Simulation summary

Zr$_{4}$WZn$_{3}$ (P4/mmm) by MACE-MPA-0 (machine-learned potential) => lowest optical phonon at the zone centre (negative if imaginary) 66.53 cm⁻¹
Au$_{4}$Cu$_{4}$Sn (I4/m) by PET-OMAD-S (machine-learned potential) (remark: doubtful: it relaxed to a cell whose proportions differ from the given one's by over 8%) => lowest optical phonon at the zone centre (negative if imaginary) 31.79 cm⁻¹
calcium zirconium trioxide (CaZrO$_{3}$) (Cmcm) by DFT-PBEsol => lowest optical phonon at the zone centre (negative if imaginary) 74.80 cm⁻¹
Y$_{3}$IrO (Cmcm) by DFT-PBEsol => lowest optical phonon at the zone centre (negative if imaginary) 68.25 cm⁻¹
CsClF$_{2}$ (Pnnm) by DFT-PBEsol => lowest optical phonon at the zone centre (negative if imaginary) 24.01 cm⁻¹
LaFe$_{2}$Si (R3m) by DFT-PBEsol => lowest optical phonon at the zone centre (negative if imaginary) 111.2 cm⁻¹
Ga2Al3As3Sb2 (Imm2) by PET-OMAD-S (machine-learned potential) => lowest optical phonon at the zone centre (negative if imaginary) 51.90 cm⁻¹
ScMnSi (P4/nmm) by DFT-PBEsol => lowest optical phonon at the zone centre (negative if imaginary) 162.7 cm⁻¹
Rh$_{4}$CoNi$_{5}$ (C2/m) by PET-OMat-S (machine-learned potential) => lowest optical phonon at the zone centre (negative if imaginary) 101.9 cm⁻¹
Pd8AuIn2 (Immm) by PET-OMat-S (machine-learned potential) => lowest optical phonon at the zone centre (negative if imaginary) 48.11 cm⁻¹
PtAu5Ag4 (P4/mmm) by DFT-PBEsol => lowest optical phonon at the zone centre (negative if imaginary) 26.57 cm⁻¹
MnRhCoGa (F-43m) by MACE-MPA-0 (machine-learned potential) => lowest optical phonon at the zone centre (negative if imaginary) 194.9 cm⁻¹
Ta$_{2}$CrS$_{6}$ (C2/m) by rVV10 => lowest optical phonon at the zone centre (negative if imaginary) 56.77 cm⁻¹
BaLaNO (Pca2$_{1}$) by DFT-PBEsol => lowest optical phonon at the zone centre (negative if imaginary) 41.04 cm⁻¹
Ru4RhAl5 (P4/mmm) by DFT-PBEsol => lowest optical phonon at the zone centre (negative if imaginary) 85.99 cm⁻¹
Hf$_{2}$Ti$_{3}$CN$_{4}$ (I4mm) by DFT-PBEsol => lowest optical phonon at the zone centre (negative if imaginary) 111.8 cm⁻¹
Pd6Ge2S (P-62m) by PET-OMat-S (machine-learned potential) => lowest optical phonon at the zone centre (negative if imaginary) 73.79 cm⁻¹
V$_{2}$HfMoO$_{8}$ (Cmm2) by DFT-PBEsol => lowest optical phonon at the zone centre (negative if imaginary) 108.1 cm⁻¹
Ti$_{3}$Rh$_{2}$Pt$_{2}$ (C2/m) by PET-OMat-S (machine-learned potential) => lowest optical phonon at the zone centre (negative if imaginary) 86.79 cm⁻¹
Fe5Co4Ni (P4/m) by DFT-PBEsol => lowest optical phonon at the zone centre (negative if imaginary) 94.45 cm⁻¹
YCoRuGe$_{2}$ (I$\bar{4}$m2) by MACE-MPA-0 (machine-learned potential) => lowest optical phonon at the zone centre (negative if imaginary) 74.73 cm⁻¹
Hf$_{3}$S$_{5}$Te (P31m) by rVV10 => lowest optical phonon at the zone centre (negative if imaginary) 52.59 cm⁻¹
ScIrBi (F$\bar{4}$3m) by DFT (LDA) => lowest optical phonon at the zone centre (negative if imaginary) 128.1 cm⁻¹
LaYPd$_{2}$In$_{4}$ (Amm2) by MACE-MPA-0 (machine-learned potential) => lowest optical phonon at the zone centre (negative if imaginary) 59.03 cm⁻¹